DFT results

| Compound | Case | Functional | r(C-Ge) of the shorter of the two newly formed bonds in the final state [Å] | Length of the longer of the two newly formed C–Ge bonds in the product [Å] |
|---|---|---|---|---|
| otherwise hydrogen-covered silicon (001)-(2×1) surface | reaction C2H2(g) → C2H2* (addition to dangling bonds; one C atom bonds to each site) at the two atoms of one dimer (bare Ge and bare Ge), A = 2.36 nm² per surface cell | r²SCAN+rVV10 | 1.98 | 1.98 |